According to RPBE on rescaled rev-vdW-DF2 geometries, O diffusion into the Ru(10-11) surface (the most weakly bound atom of an adsorbed layer of 4.5 O atoms/nm² (3 per cell), with the others left on the surface, from its most stable site on the surface to that up to 2.15 Å deep) (remark: not checked against measurements) has a zero-point-exclusive overall barrier height of 3.08 eV.

At the ωB97M-V//r2SCAN+rVV10 level, the ligand transfer F* + SiFCl3 → Cl* + SiF2Cl2, which hands Cl to a top Hf atom (originally bonded to 5 F and 3 O) on fluorinated m-HfO2(-111), F areal density 18.3 × 10¹⁴ cm⁻² (1.31 nm² cell) (remark: r2SCAN+rVV10 missed its lab check on barriers; other bonds change too; the barrier may be largely the molecule's release from another site; the product has a lower form; the starting site has a lower form; the surface is metastable, as it has a lower form) shows an overall activation energy with desorption included, taken as the largest climb from any state to a later one of 1.32 eV.

At the rev-vdW-DF2//r2SCAN+rVV10 level, the etch step (*Ge)2(*SiH)Ge• + F2(g) → (*Ge)2(*SiH)GeF + F(g) (the dangling bond taking F from F2) on Si0.5Ge0.5(100)-(2×1), with one H on each dimer atom (1.22 nm² cell) (remark: r2SCAN+rVV10 missed its lab check on barriers; no saddle was found; one random arrangement of the alloy; other bonds change too; semilocal DFT tends to lower or remove radicals' barriers) shows an effective barrier (largest energy rise from an earlier to a later state along the pathway, including desorption) of 3.90 eV.

At the RPBE//r2SCAN+rVV10 level, the reaction S-H* + Ti(NMe2)4 → S-Ti(NMe2)3* + HNMe2 (first ligand exchange) on Ge(100)-2×1 covered by SH and H (one each per dimer), same-side SH arrangement along the dimer row (1.28 nm² cell) (remark: r2SCAN+rVV10 missed its lab check on barriers; no saddle was found; the barrier from the intact adsorbed state is unknown) shows an overall reaction barrier, maximum energy rise from any state to a subsequent state, including product desorption of 0.41 eV.

According to RPBE//r2SCAN+rVV10, the etch step *OH + *OH → *O + H2O(g) (H2O forming from OH and a neighbouring OH; once the site has reacted with 2 HF) on pristine amorphous Al2O3 (at a site with one O that starts bonded to H at 0.97, Al at 1.86 and Al at 1.87 Å, whose 0.97 Å bond breaks, 1.11 nm² cell) (remark: not checked against measurements; a higher saddle may lie on the way; includes a rearrangement after desorption; one patch of a glass that a learned potential made; the initial surface may have a lower form) has an effective barrier (largest energy rise from an earlier to a later state along the pathway, including desorption) of 1.71 eV.

At the RPBE//r2SCAN+rVV10 level, the etch step (*O)3SiF + HF(g) + NH3(g) → (*O)2SiF2 + *OH + NH3(g) (HF breaking the Si-O back bond, with NH3 as the proton's relay) on amorphous SiO2 with 4.1 OH per nm² (at a site where one Si atom starts bonded to F at 1.59, O at 1.60, O at 1.63, O at 1.63 Å, 1.45 nm² cell) (remark: r2SCAN+rVV10 missed its lab check on barriers; a better way to the gas may need less; one patch of a glass that a learned potential made; one site of one small amorphous model; the reference surface relaxed to a lower form; the surface is metastable, as it has a lower form) shows an overall activation energy with desorption included, taken as the largest climb from any state to a later one of 0.80 eV.

According to r2SCAN+rVV10, the ligand transfer F* + SiCl3(CH3) → Cl* + SiFCl2(CH3), which hands Cl to a top Ga atom (originally bonded to 5 F) on 5-coordinated surface site of GaF3 (01-12) (2.01 nm² cell) (remark: this method missed its lab check on barriers; a more strongly bound state lies off this path; the ligand ends on another atom) has an overall activation energy with desorption included, taken as the largest climb from any state to a later one of 0.74 eV.

At the rev-vdW-DF2 level, inward transport of atomic chlorine at the ScSi (010) facet terminated by scandium (axes c < a < b, 1.7 Cl atoms/nm², from its most stable site on the surface to that 2.15 to 4.3 Å deep) (remark: not checked against measurements; the saddle leads to a state with a displaced host atom) shows a zero-point-exclusive overall barrier height of 5.72 eV, a zero-point energy correction to the barrier of 0 eV and an attempt frequency at 300 °C of 1.1e+12 s⁻¹.

At the r2SCAN+rVV10 on rescaled rev-vdW-DF2 geometries level, inward transport of atomic carbon at the Al3Ti (110) facet terminated by aluminum (1.4 C atoms/nm², from its most stable site up to 2.15 Å deep to that 2.15 to 5 Å deep) (remark: not checked against measurements; a whole plane shifted sideways, so it may depend on the slab's size) shows a zero-point-exclusive overall barrier height of 2.27 eV.

According to BEEF-vdW on rescaled rev-vdW-DF2 geometries, diffusion of B toward the bulk at the Ni/Si-terminated NiSi(010) surface (axes b < a < c, 1.7 B atoms/nm², from its most stable site on the surface to that up to 2.15 Å deep) (remark: not checked against measurements) has a zero-point-exclusive overall barrier height of 1.18 eV.

At the rev-vdW-DF2 level, diffusion of S toward the bulk at the Si/Ti-terminated Ti5Si3(0001) surface (2.1 S atoms/nm², from its most stable site on the surface to that up to 2.15 Å deep) (remark: not checked against measurements) shows a zero-point-exclusive overall barrier height of 2.89 eV, a zero-point energy correction to the barrier of 0.01 eV and an attempt frequency at 300 °C of 2.7e+12 s⁻¹.

At the rev-vdW-DF2//r2SCAN+rVV10 level, the etch step *RuCl2 + *Cl → RuCl3(g) (the Ru is an adatom, and takes Cl from the terrace) on RuAl(110) bearing 1.0 Cl per nm² on the terrace (1.00 nm² cell) (remark: not checked against measurements; its electronic state is in doubt; r2SCAN+rVV10's magnetism here may be an artefact; the open-shell product is less sure) shows an overall activation energy with desorption included, taken as the largest climb from any state to a later one of 5.43 eV.